compound & space group & system & method & remark & result \\
\hline
lutetium scandium tantalum oxide (LuScTa$_2$O$_8$) & P2 & Zr-on-Ta substitution (site 2 of 2), sublattice concentration 1/4 & mBJ & - & total magnetic moment per cell 1 Bohr magnetons; largest on-site spin moment 0.399 Bohr magnetons \\
calcium tin oxide (Ca$_2$SnO$_4$) & Pbam & Mn-on-Sn substitution, sublattice concentration 1/8 & r²SCAN+rVV10 & - & total magnetic moment per cell 3 Bohr magnetons; largest on-site spin moment 2.724 Bohr magnetons \\
Cs2CaCd2S4 & C2/m & neutral Cd vacancy, 36-atom cell & DFT-HSE06 & doubtful & total magnetic moment per cell 2 Bohr magnetons \\
H$_2$VO$_3$ & C2/c & Ta-on-vanadium substitution, x_Ta = 25% & DFT-r2SCAN & - & total magnetic moment per cell 4 Bohr magnetons; largest on-site spin moment 1.154 Bohr magnetons \\
ZnCd$_5$S$_5$Te & P3m1 & Ag-on-Cd substitution (site 3 of 5), sublattice concentration 1/20 & DFT-HSE06 & doubtful & total magnetic moment per cell 0.000 Bohr magnetons; largest on-site spin moment 0.000 Bohr magnetons \\
BiPbO$_2$F & P2$_1$/m & neutral F vacancy, 30 atoms per supercell & r²SCAN+rVV10 & - & total magnetic moment per cell 1 Bohr magnetons; largest on-site spin moment 0.080 Bohr magnetons \\
silver aluminum tin selenide (AgAlSnSe$_4$) & I$\bar{4}$ & I-on-Se substitution, sublattice concentration 1/20 & DFT (LDA) & - & total magnetic moment per cell 0.926 Bohr magnetons; largest on-site spin moment 0.259 Bohr magnetons \\
Rb4KH5 & R-3m & Ba substituting for Rb (site 2 of 2), 1 in 12 & DFT-PBEsol & doubtful & total magnetic moment per cell 0.333 Bohr magnetons; largest on-site spin moment 0.029 Bohr magnetons \\
MnNiCl6 & P-31m & neutral H interstitial, 24-atom cell & DFT (LDA) & - & total magnetic moment per cell 16 Bohr magnetons; largest on-site spin moment 3.411 Bohr magnetons \\
rhombohedral GaLaO$_3$ & R$\bar{3}$c & Er-on-La substitution, sublattice concentration 1/6 & BEEF-vdW & - & total magnetic moment per cell 3.001 Bohr magnetons; largest on-site spin moment 2.797 Bohr magnetons \\
cadmium zinc selenide (CdZn$_2$Se$_3$) & I$\bar{4}$m2 & Ag-on-Cd substitution, sublattice concentration 1/5 & DFT-PBEsol & doubtful: the moment doesn't fit the electron count, so bands are partly filled on this k-mesh & total magnetic moment per cell 0.666 Bohr magnetons; largest on-site spin moment 0.083 Bohr magnetons \\
rubidium gold selenide (RbAuSe) & Cmcm & Hg-on-Au substitution, sublattice concentration 1/8 & DFT (LDA) & - & total magnetic moment per cell 0.995 Bohr magnetons; largest on-site spin moment 0.275 Bohr magnetons \\
TaSrNO$_2$ & Pm & neutral Ta vacancy (next to 3 N and 3 O), 30 atoms per supercell & DFT-PBEsol & - & total magnetic moment per cell 0.999 Bohr magnetons; largest on-site spin moment 0.244 Bohr magnetons \\
K$_3$H$_2$F & Immm & O-on-F substitution, sublattice concentration 1/5 & PBEsol+D3(BJ) & - & total magnetic moment per cell 1 Bohr magnetons; largest on-site spin moment 0.753 Bohr magnetons \\
intermetallic Ir$_3$In$_7$ & Im$\bar{3}$m & neutral antisite Ir on the In sublattice (7-fold site), 40 atoms per supercell & OFR2 & doubtful: the moment doesn't fit the electron count, so bands are partly filled on this k-mesh & total magnetic moment per cell 0.630 Bohr magnetons; largest on-site spin moment 0.209 Bohr magnetons \\
BiCa$_4$Te$_2$I & I4/mmm & Sn-on-Bi substitution, sublattice concentration 1/4 & DFT-r2SCAN & - & total magnetic moment per cell 1 Bohr magnetons; largest on-site spin moment 0.367 Bohr magnetons \\
palladium nickel selenide (Pd$_3$NiSe$_4$) & P4$_2$/m & Cr-on-Pd substitution (site 1 of 2), sublattice concentration 1/12 & DFT-r2SCAN & - & total magnetic moment per cell 4.001 Bohr magnetons; largest on-site spin moment 3.609 Bohr magnetons \\
intermetallic CoPdNi$_2$ & P$\bar{6}$m2 & Fe-on-Pd substitution, sublattice concentration 1/9 & DFT-r2SCAN & doubtful & total magnetic moment per cell 37.61 Bohr magnetons \\
bismuth aluminum fluoride (BiAlF$_6$) & R$\bar{3}$ & Ge-on-Bi substitution, sublattice concentration 1/4 & DFT-PBEsol & - & total magnetic moment per cell 1 Bohr magnetons; largest on-site spin moment 0.321 Bohr magnetons \\
yttrium neptunium antimonide (YNpSb$_2$) & P4/mmm & Nb-on-Np substitution, sublattice concentration 1/8 & DFT-PBEsol & doubtful & total magnetic moment per cell 27.82 Bohr magnetons \\
VBr$_2$I & Cmcm & S-on-Br substitution, sublattice concentration 1/16 & HSE06+D3(BJ) & - & total magnetic moment per cell 15 Bohr magnetons; largest on-site spin moment 1.934 Bohr magnetons \\
monoclinic AlNbO4 & C2/m & Hf substituting for Nb, 1 in 6 & DFT-PBEsol & - & total magnetic moment per cell 1 Bohr magnetons; largest on-site spin moment 0.381 Bohr magnetons \\
Al$_2$GaAsSb$_2$ & P3m1 & S-on-As substitution (next to 4 Al), sublattice concentration 1/8 & DFT-PBEsol & doubtful & total magnetic moment per cell 0.004 Bohr magnetons; largest on-site spin moment 0.000 Bohr magnetons \\
CrIr7 & Fm-3m & Co substituting for Cr, 1 in 4 & r²SCAN+rVV10 & doubtful & total magnetic moment per cell 8.037 Bohr magnetons \\
orthorhombic perovskite NbKO$_3$ & - & Si-on-O substitution (6-fold site), sublattice concentration 1/18 & AK13 & - & total magnetic moment per cell 1.997 Bohr magnetons \\
ordered K$_{1.5}$Na$_{0.5}$FeO$_4$ & P$\bar{3}$m1 & Os-on-Fe substitution, sublattice concentration 1/4 & MVS & doubtful: the moment doesn't fit the electron count, so bands are partly filled on this k-mesh & total magnetic moment per cell 4.24 Bohr magnetons; largest on-site spin moment 1.625 Bohr magnetons \\
MgGeP$_2$ & I$\bar{4}$2d & Ag-on-Mg substitution, x_Ag = 6.25% & DFT-r2SCAN & doubtful: the moment doesn't fit the electron count, so bands are partly filled on this k-mesh & total magnetic moment per cell 0.775 Bohr magnetons; largest on-site spin moment 0.103 Bohr magnetons \\
FeInB$_2$O$_6$ & R$\bar{3}$ & Pb-on-In substitution, sublattice concentration 1/4 & r²SCAN+rVV10 & not the ground state & total magnetic moment per cell 19 Bohr magnetons; largest on-site spin moment 4.116 Bohr magnetons \\
BaMnP2S8 & P-3 & Ti substituting for P, 1 in 6 & SOGGA & doubtful: the moment doesn't fit the electron count, so bands are partly filled on this k-mesh & total magnetic moment per cell 8.293 Bohr magnetons; largest on-site spin moment 2.816 Bohr magnetons \\
α-TeO$_2$ & - & Li-on-Te substitution, x_Li = 6.25% & DFT-PBEsol & - & total magnetic moment per cell 1 Bohr magnetons; largest on-site spin moment 0.148 Bohr magnetons \\
langasite-type Fe$_3$Sr$_3$Si$_2$SbO$_{14}$ & - & Zn-on-Fe substitution, sublattice concentration 1/6 & BEEF-vdW & not the ground state & total magnetic moment per cell 22.03 Bohr magnetons; largest on-site spin moment 3.929 Bohr magnetons \\
barium oxide (BaO$_2$) & Cmce & F-on-O substitution (site 1 of 2), sublattice concentration 1/16 & DFT-r2SCAN & - & total magnetic moment per cell 1 Bohr magnetons; largest on-site spin moment 0.305 Bohr magnetons \\